First-principles data

When tetragonal thorium oxide sulfide (space group P4/nmm, No. 129) is calculated with DFT (r2SCAN), the mean electron effective mass is 0.52 m_e.
We ran DFT (r2SCAN) on monoclinic As1 Ba1 O5 Pd1 (space group C2/c, No. 15) and found that its mean electron effective mass is 0.55 m_e.
We ran DFT (r2SCAN) on monoclinic Mo1 O7 Te1 Zn2 (space group P2_1, No. 4) and found that its mean electron effective mass is 3.30 m_e.
When triclinic C12H9N3O2S (space group P-1, No. 2) is calculated with r²SCAN+rVV10, the mean electron effective mass is 9.70 m_e.
When hexagonal Be1 In1 La3 S7 (space group P6_3, No. 173) is calculated with DFT (r2SCAN), the mean electron effective mass is 4.10 m_e.
When monoclinic B1 H1 O3 Sr1 (space group P2_1/c, No. 14) is calculated with DFT (r2SCAN), the mean electron effective mass is 0.52 m_e.
When orthorhombic Li1 Mn4 O8 (space group P2_12_12_1, No. 19) is calculated with r²SCAN+U, the mean electron effective mass is 4.30 m_e.
When triclinic S8 Te1 Tl2 (space group P-1, No. 2) is calculated with r²SCAN+rVV10, the mean electron effective mass is 1.10 m_e.
When LiNbO3-type nickel titanium trioxide is calculated with r²SCAN+U, the mean electron effective mass is 3.50 m_e.
We ran r²SCAN+rVV10 on orthorhombic Cs3 O2 S2 V1 (space group Imm2, No. 44) and found that its mean electron effective mass is 4.10 m_e.
We ran r²SCAN+rVV10 on tetragonal Br4 Gd4 Re1 (space group P4/ncc, No. 130) and found that its mean electron effective mass is 1.60 m_e.
We ran r²SCAN+rVV10 on orthorhombic Cl1 Ga1 S1 (space group Pmn2_1, No. 31) and found that its mean electron effective mass is 0.42 m_e.